First-principles data

aq. HO₂⁻ oxidation of Si(SiH₃)F₂-SiH₃ (Si-Si bond, Si cluster model) (2 further explicit waters, etchant at 1 mol/L, multistep oxidation) was studied in PBE0-D3(BJ)/SMD//B3LYP-D4 (remark: this method missed its lab check), where its maximum Gibbs energy rise from the reactants or any minimum to a later transition state at 25 °C equals 27.2 kJ mol⁻¹ and its base-10 logarithm of the per-bond Eyring rate in s⁻¹ at 25 °C and an etchant concentration of 1 mol L⁻¹ equals 8.0.

Within DLPNO-CCSD(T)/CBS//B3LYP-D4 plus ωB97M-V/SMD solvation, Si–Si bond breaking by F⁻ attack on SiF₃-SiH(SiH₃)₂ in water (cluster model for Si) (3 further explicit waters, etchant at 1 mol/L, associative path) (remark: this method missed its lab check; the change with temperature is unreliable) is found to have a base-10 logarithm of the per-bond Eyring rate in s⁻¹ at 80 °C and an etchant concentration of 1 mol L⁻¹ of 3.6.

Randomly placed Cu atoms on Ni sites in NiSi in Pnma (3.1 per 100 lattice sites, or 6% of the Ni sites) was studied in LDA on PBEsol geometries, where its density of states at the Fermi level equals 0.28 states/(eV atom).

the reaction chd* → cyclo[CH2CHCHCHCHCH]* + H* on Al/Ru-terminated RuAl(110) (chd: 1,3-cyclohexadiene) was studied in optB88-vdW//rev-vdW-DF2 (remark: not checked against measurements), where its surface reaction energy ΔE, each adsorbate in its own cell equals -0.38 eV.

Within LDA, (Ca, Ta)-codoped t-HfO₂ (P42/nmc) with dopants on 3.12% and 6.25% of cation sites, respectively (stress-free, one quasi-random Hf29Ta2CaO64 cell) (remark: not checked against measurements; the tetragonal cell is distorted, and is tetragonal only on average) is found to have an orientationally averaged ε_∞ of 5.23.

a single Ti adatom on clean InP(110) was studied in HSE06+D3(BJ)//r²SCAN+rVV10 (remark: the same calculation in r2SCAN+rVV10 missed its lab check on metal adatoms; the adatom is metastable, as it's lower once it enters or rearranges the surface; it lies within the top layers, so is no ordinary adatom), where its E_ad, free-atom reference (negative for exothermic adsorption) equals -3.608 eV.

A C atom (in C5H5; bonded to H and 2 C, and to Al of the surface) of the adsorbed product of the step RuCp2 → Ru(C5H5)* + C5H5* on Al(111) (clean surface) (coverage 0.91 per nm²) was studied in r²SCAN ΔSCF on r²SCAN+rVV10 geometries (remark: not checked against measurements; the product may have lower forms), where its work-function-corrected C 1s BE shift (adsorbate-free surface Φ added) relative to C bonded to H, 2 C and Ru in gas-phase Ru(C5H5)2 equals -1.76 eV, its initial-state part of the C 1s shift (relative to C bonded to H, 2 C and Ru in gaseous RuCp2, after adding the adsorbate-free surface's work function) equals 0.38 eV and its final-state (screening) part of the C 1s shift (relative to C bonded to H, 2 C and Ru in gaseous RuCp2, after adding the adsorbate-free surface's work function) equals -2.14 eV.

Within LDA, Na/Nb co-doped CaTiO₃ perovskite (2 Na replacing Ca and 2 Nb replacing Ti per 8 f.u.) (one quasi-random cell, stress-free, space group P1, pseudocubic axes a ≤ b ≤ c) (remark: not checked against measurements; the perovskite cell's tilts and polarity may come from its cation order; includes local shifts around the defects) is found to have a mean polar displacement Δ_Ti along a of 0.003 angstrom, an average Ti polar off-centering along b of 0.025 angstrom and a mean Ti polar displacement along the c axis of 0.087 angstrom.

An O atom (bonded to 3 Ga; 2.91 Å from the defect) at interstitial H (charge +1; as a hydroxyl; nearest metals Ga at 2.4 Å, Ga at 2.5 Å, Ga at 3.0 Å, Ga at 3.1 Å and Ga at 3.2 Å) in amorphous Ga2O3 was studied in LAK on r²SCAN geometries (remark: such values missed their lab check; a learned potential made the glass), where its NQCC C_Q for ¹⁷O equals 5.38 MHz.

the reaction of ScBr₃ with CH₃OH to form Sc(CH₃O)Br₂ and HBr in the gas phase was studied in ωB97M-V//ωB97X-D3(BJ) (remark: this method missed its lab check on transition metals' reaction enthalpies), where its molar Gibbs energy change on reaction at 100 °C and a pressure of 1 bar equals 6.4 kJ mol⁻¹, its molar Gibbs energy change on reaction at 200 °C and a pressure of 1 bar equals 6.9 kJ mol⁻¹, its molar Gibbs energy change on reaction at 300 °C and a pressure of 1 bar equals 7.4 kJ mol⁻¹ and its molar Gibbs energy change on reaction at 400 °C and a pressure of 1 bar equals 7.8 kJ mol⁻¹.

Within DD-r²SCAN, the complex formed by a hafnium dopant on an aluminum site and a hydrogen interstitial defect (Hf_{Al}–Hᵢ) in rhombohedral perovskite lanthanum aluminate (in its lowest form at each charge) (remark: rough, as the host's stress is far from linear; the supercell may bias an open shell's anisotropy; not checked against measurements) is found to have a minimum principal component of the elastic dipole tensor, charge state +1, Fermi level at the valence band maximum (positive for expansion) of 19.3 eV, an intermediate principal value of the elastic dipole tensor (positive = expansive) for charge state +1, Fermi level at the VBM of 25.5 eV and a P_max(q = +1, E_F = E_VBM), largest eigenvalue of the elastic dipole tensor (positive = expansion) of 33.7 eV.

interstitial hydrogen in amorphous indium lanthanum oxide (In:La = 5:1) (charge -1, with H bonded to In at 1.78 Å, In at 2.11 Å, and 2.64 Å from the nearest O) was studied in r2SCAN (remark: a learned potential made the glass; this method's wavenumbers just missed their lab check), where its highest harmonic vibrational frequency of H equals 1639 cm⁻¹ and its q_Bader(H) equals -0.44 e.

Within PBEsol + non-self-consistent spin-orbit coupling on rescaled r²SCAN geometries, a free-standing 1.29 nm thick (001) film of Pt2Si in I4/mmm (9 atomic layers, both faces Si-terminated) is found to have a density of states at the Fermi level of 0.346 states/(eV atom).

The reaction O(surface) + 1/2 S2(g) → S(surface) + 1/2 O2(g) on initially bare α-quartz SiO2(0001), closed by siloxane bridges, after replacing 3.5 O per nm² by S (1.44 nm² cell) was studied in r²SCAN+rVV10 (remark: not checked against measurements), where its mean ΔE_rxn from zero up to this coverage equals 3.09 eV.

A Zn atom (bonded to 4 O; to 3 O without the defect; 3.43 Å from the defect) at an O vacancy (charge +2; the missing O was bonded to 1 Ga and 2 Zn; nearest metals Zn at 2.0 Å, Ga at 2.4 Å, Zn at 2.7 Å, Zn at 2.8 Å and Ga at 3.3 Å) in amorphous oxide with a metal composition of In:Ga:Zn = 2:1:3 was studied in HSE06 on r²SCAN geometries (remark: such values missed their lab check; a learned potential made the glass; includes a lasting rearrangement of the glass), where its ⁶⁷Zn NMR quadrupolar coupling parameter C_Q equals 38.6 MHz.

A Zn atom (bonded to 4 O; 3.56 Å from the defect) at an O vacancy (charge +2; the missing O was bonded to 1 Ga and 3 Zn; nearest metals Ga at 1.8 Å, Zn at 2.2 Å, Zn at 2.3 Å, Zn at 2.3 Å and Zn at 3.1 Å) in amorphous Ga-Zn mixed oxide with a molar Ga-to-Zn ratio of 1:2 was studied in r2SCAN (remark: not checked against measurements; a learned potential made the glass; without the cell's charged background, about 0.2 eV higher per unit of positive charge; with the core hole its sign may differ), where its ΔE_B(Zn 1s, initial state) with respect to the pristine-film Zn average equals 0.71 eV and its ΔE_B(Zn 1s, initial state) with respect to the same site in the defect-free cell equals 0.06 eV.

Solute Ge atoms in TiSi₂ (titanium disilicide) in Cmcm, No. 63 (rich limits set by the pure elements or spontaneous vacancies, ignoring other compounds) was studied in RPBE on r²SCAN geometries (remark: the same calculation in r2SCAN missed its lab check), where its activation energy for Si-vacancy-mediated diffusion at equilibrium under Ti-rich conditions, referenced to the most stable site equals 0.70 eV and its activation energy for Si-vacancy-mediated diffusion at equilibrium under Si-rich conditions, referenced to the most stable site equals 1.39 eV.

Within PBEsol, Si diffusion along the Σ3 (112)[1-10] symmetric tilt grain boundary in bcc Mo (remark: the same calculation in r2SCAN missed its lab check) is found to have a segregation energy relative to the most stable site in bulk Mo (negative = favourable) of -0.15 eV.

Within r2SCAN, an O atom (bonded to 2 In and 1 Ga; 2.57 Å from the defect) at interstitial H (charge -1; as H on metal; nearest metals Ga at 1.6 Å, In at 2.3 Å, Ga at 3.0 Å, In at 3.1 Å and Ga at 3.2 Å) in amorphous In-Ga mixed oxide with a molar In-to-Ga ratio of 1:5 (remark: such values missed their lab check; a learned potential made the glass; usually not the lowest form at this charge) is found to have a NQCC C_Q for ¹⁷O of 5.89 MHz and a quadrupolar asymmetry parameter η_Q of 0.15.

Within HSE06 ΔSCF, a Hf atom (bonded to 6 O at 1.86 to 2.57 Å; 2.5 Å from the defect's centre; 2.2 Å into the amorphous HfO2 from the SiO2/HfO2 interface nearest the channel's lower face) at interstitial H (charge +1; 1.2 Å into the amorphous HfO2 from the SiO2/HfO2 interface nearest the channel's lower face) in a stack of HfO2/SiO2 on Si(110) (remark: atoms' shifts narrowly missed their lab check; one small model of the interface; without the defect, a final state kept from drawing electrons into an empty level; a final state kept from drawing electrons into an empty level; the frozen core made Hf's shifts 21% too large in test molecules) is found to have a Hf 4f CLS vs. the same atom with the defect absent of 0.48 eV.

An In atom (bonded to 5 O; 2.71 Å from the defect) at an O vacancy (charge +2; the missing O was bonded to 1 In and 3 Zn; nearest metals Zn at 1.7 Å, Zn at 1.9 Å, Zn at 2.5 Å, In at 2.7 Å and Zn at 3.3 Å) in amorphous In-Zn mixed oxide with a molar In-to-Zn ratio of 1:5 was studied in HSE06 on r²SCAN geometries (remark: such values missed their lab check, which had only other elements; a learned potential made the glass; includes a lasting rearrangement of the glass), where its QCC C_Q for In-115 equals -258 MHz.

the reaction Co(acac)2* → Co(acac)* + acac* on Co/Si-terminated CoSi(100) precovered with 10.2 H per nm² (1.56 nm² cell, acac: acetylacetonate) was studied in harmonic transition-state theory on optB88-vdW//rev-vdW-DF2 (remark: the same calculation in rev-vdW-DF2 missed its lab check on clean surfaces' barriers; DFT didn't follow the whole path; may be too fast, as any rise to the separated fragments isn't counted), where its log₁₀ of the forward rate constant k_f (s⁻¹) at 200 °C equals -2.4, its log₁₀ of the forward rate constant k_f (s⁻¹) at 300 °C equals 0.6, its log₁₀ of the forward rate constant k_f (s⁻¹) at 400 °C equals 2.7 and its log10 of the reactive sticking coefficient at 300 °C, neglecting site blocking by the layer equals -4.8.

the gas-phase dissociation NbCl5(NMe3) → NbCl5 + NMe3 was studied in PBE0-D3(BJ)//ωB97X-D3(BJ) (remark: not checked against measurements), where its bond strength (BDE, 0 K) equals 0.89 eV.

the reaction Cu(dmap)2* → Cu(dmap)* + dmap* on Al-terminated θ-CuAl2(001) precovered with 2.7 C2H5 per nm² (1.83 nm² cell, dmap: 1-dimethylamino-2-propoxide) was studied in harmonic transition-state theory on rev-vdW-DF2 (remark: this method missed its lab check on clean surfaces' barriers; the saddle has no imaginary mode on a rigid slab; the surface itself rearranges; may be too fast, as any rise to the separated fragments isn't counted), where its log10 of the reactive sticking coefficient at 300 °C, neglecting site blocking by the layer equals 0.0.

the splitting of surface-bound CH₃CH(CH₃)OH into surface-bound CH₃CH(CH₂)OH and one H adatom on Ru(0001) with C6H5C2H5 preadsorbed at an areal density of 1.3 nm⁻² (1.59 nm² cell, PhEt: ethylbenzene) was studied in optB88-vdW//rev-vdW-DF2 (remark: the same calculation in rev-vdW-DF2 missed its lab check on clean surfaces' barriers; any barrier to entering the layer is left out), where its E_TS − E(gas-phase reactant) equals -0.04 eV.

Within rev-vdW-DF2//r²SCAN+rVV10, the etch step (*Si)3SiBr + HF(g) → (*Si)2SiBrF + *SiH (HF breaking the Si-Si back bond) on Br-terminated Si(111) (one Br per surface Si atom) (1.15 nm² cell) (remark: not checked against measurements) is found to have an E_ads of the reactant (negative if bound) of -0.17 eV and an energy of reaction from isolated reactants to product at the most favorable site sampled of 0.60 eV.

Interstitial N in bixbyite In2O3 in Ia-3 (charge +2, spin 1/2, about C1 symmetry, nucleus: In with 5 O at 2.11 to 2.16 Å, 3.28 Å from the atom with the most spin) was studied in r²SCAN on HSE06 geometries (remark: the isotropic part lacks core polarization), where its indium-115 isotropic HFC constant equals 58.9 MHz and its ¹¹⁵In dipolar hyperfine coupling T (A∥ = A_iso + 2T) equals 2.97 MHz.

Within ωB97M-V//ωB97X-D3(BJ), the gas-phase dissociation Hf(NMe2)3(NSi2H6)⁻ → Hf(NMe2)2(NSi2H6) + NMe2⁻ (remark: not checked against measurements; the ion is at best metastable) is found to have a dissociation energy (T = 0 K) of 3.41 eV.

polar orthorhombic (Pca21) Hf₀.₅Zr₀.₅O₂ with La on 3.12% of the cation sites and H on 1.56% of the anion sites (stress-free, one quasi-random Zr16Hf15LaO63H cell) was studied in r2SCAN (remark: not checked against measurements), where its a lattice parameter equals 5.279 angstrom, its b-axis lattice parameter equals 5.069 angstrom and its c-axis lattice parameter equals 5.097 angstrom.

Within CCSD(T)//ωB97X-D3(BJ), gaseous CoCl2(NCMe) (name: (acetonitrile)dichlorocobalt) (remark: not checked against measurements) is found to have a vertical ionization energy of 9.19 eV, an adiabatic ionisation energy of 8.85 eV, a vertical electron affinity (VEA) of 1.37 eV and an anion vertical detachment energy (anion consists of loosely bound fragments) of 3.15 eV.

Within PBEsol on HSE06 geometries, the complex formed by a carbon dopant on an oxygen site and a germanium dopant on an aluminum site (C_{O}–Ge_{Al}) in corundum (alumina) (charge +1, spin 1, about C1 symmetry, nucleus: Al with 5 O at 1.79 to 1.99 Å and 1 C at 2.19 Å, 2.19 Å from the atom with the most spin) (remark: the sign means little, as η is near 1) is found to have a ²⁷Al nuclear quadrupole coupling constant (NQCC) of 4.00 MHz.

Within HSE06, an yttrium dopant on a zirconium site (Y_{Zr}) in m-zirconia (net spin 2 μB at charge +1 and 1 μB at charge 0, in a metastable form at charge +1) (remark: the same atoms are lower as another defect; the host also self-traps holes; from an extrapolated curve; such barriers missed their lab check, and real ones can be far lower) is found to have a classical hole capture barrier at charge 0 from the configuration coordinate diagram of 0.16 eV and a non-radiative hole-capture barrier by Marcus theory, starting from charge state 0 of 0.17 eV.